formula & symmetry & system & theory & remark & result \\
\hline
BiSb₇Te₁₂ & C2/m & n-type carriers & r2SCAN+SOC & The undoped crystal's own electrons and holes change the coefficient by 10 μV/K or more up to 10¹⁸ per cm³ at 300 K, up to 10¹⁹ at 600 K and up to 10²⁰ at 900 K, and the second set's often at heavier doping and lower temperature too. Those values, of which some even have their sign reversed, hang on the gap, and on giving electrons and holes the same relaxation time. r2SCAN usually makes a gap too narrow. In the DFT code and without spin-orbit coupling, HSE06 gives these bands a gap of 0.48 eV & (S²σ/τ)_max at T = 900 K subject to abs(S) ≥ 100 μV/K 15 ×10¹⁰ W/(m K² s) \\
half-Heusler ErAuSn & F-43m & electrons & hybrid DFT (HSE06) & - & highest power factor normalised by the relaxation time at room temperature 15 ×10¹⁰ W/(m K² s); highest power factor normalised by the relaxation time at 600 K 37 ×10¹⁰ W/(m K² s); highest power factor normalised by the relaxation time at 900 K 60 ×10¹⁰ W/(m K² s) \\
Ag2HgGeTeSe3 & Cm & holes & r2SCAN+SOC & The undoped crystal's own electrons and holes change the coefficient by 10 μV/K or more up to 10¹⁹ per cm³ at 300 K, up to 10²⁰ at 600 K and up to 10²⁰ at 900 K, and the second set's often at heavier doping and lower temperature too. Those values, of which some even have their sign reversed, hang on the gap, and on giving electrons and holes the same relaxation time. r2SCAN usually makes a gap too narrow. HSE06 gives these bands a gap of 0.35 eV & (S²σ/τ)_max at room temperature subject to abs(S) ≥ 100 μV/K 11 ×10¹⁰ W/(m K² s) \\
Mg₅ZnN₄ (magnesium zinc nitride) & Pmmn & n-type carriers & HSE06+SOC & - & highest power factor normalised by the relaxation time at room temperature 1.8 ×10¹⁰ W/(m K² s); highest power factor normalised by the relaxation time at 600 K 5.0 ×10¹⁰ W/(m K² s); highest power factor normalised by the relaxation time at 900 K 9.0 ×10¹⁰ W/(m K² s) \\
In₂SeTe₂ & Cc & n-type carriers & r2SCAN+SOC & - & (S²σ/τ)_max at room temperature subject to abs(S) ≥ 100 μV/K 1.5 ×10¹⁰ W/(m K² s); (S²σ/τ)_max at T = 600 K subject to abs(S) ≥ 100 μV/K 34 ×10¹⁰ W/(m K² s) \\
As₂Ba₃P & P-62m & n-type carriers & HSE06+SOC & - & (S²σ/τ)_max at T = 600 K subject to abs(S) ≥ 100 μV/K 15 ×10¹⁰ W/(m K² s) \\
Ba₃S₂Se & P-3m1 & hole transport & r2SCAN+SOC & - & (S²σ/τ)_max at room temperature subject to abs(S) ≥ 100 μV/K 17 ×10¹⁰ W/(m K² s) \\
WZ InP & - & n-type carriers & HSE06+SOC & - & (S²σ/τ)_max at room temperature subject to abs(S) ≥ 100 μV/K 1.2 ×10¹⁰ W/(m K² s); (S²σ/τ)_max at T = 600 K subject to abs(S) ≥ 100 μV/K 3.5 ×10¹⁰ W/(m K² s) \\
K₂Na₄Be₂O₅ (potassium sodium beryllium oxide) & P4₂/mnm & n-type carriers & r2SCAN+SOC & - & highest power factor normalised by the relaxation time at room temperature 2.8 ×10¹⁰ W/(m K² s); highest power factor normalised by the relaxation time at 600 K 7.7 ×10¹⁰ W/(m K² s); highest power factor normalised by the relaxation time at 900 K 14 ×10¹⁰ W/(m K² s) \\
alpha-Bi₂Rh & - & hole transport & HSE06+SOC & - & highest power factor normalised by the relaxation time at room temperature 24 ×10¹⁰ W/(m K² s); highest power factor normalised by the relaxation time at 600 K 48 ×10¹⁰ W/(m K² s); highest power factor normalised by the relaxation time at 900 K 49 ×10¹⁰ W/(m K² s) \\
Bi₃InS₆ (bismuth indium sulfide) & Cmc2₁ & hole transport & HSE06+SOC & - & highest power factor normalised by the relaxation time at room temperature 25 ×10¹⁰ W/(m K² s); highest power factor normalised by the relaxation time at 600 K 35 ×10¹⁰ W/(m K² s); highest power factor normalised by the relaxation time at 900 K 41 ×10¹⁰ W/(m K² s) \\
InGaSnF₆ (indium gallium tin fluoride) & P3m1 & n-type carriers & HSE06+SOC & - & (S²σ/τ)_max at room temperature subject to abs(S) ≥ 100 μV/K 4.5 ×10¹⁰ W/(m K² s); (S²σ/τ)_max at T = 600 K subject to abs(S) ≥ 100 μV/K 18 ×10¹⁰ W/(m K² s) \\